At the r2SCAN+rVV10 level, amorphous Sb-Se-Ge (34 at.% Se and 13 at.% Ge, balance Sb) (remark: a learned potential made the glass) shows a gravimetric density of 5.548 g/cm³, an elastic modulus of 27.7 GPa, a mean coordination number ⟨r⟩ of 2.92, an average bond length d_avg of 2.713 Å and a formation energy of -0.0289 eV per atom.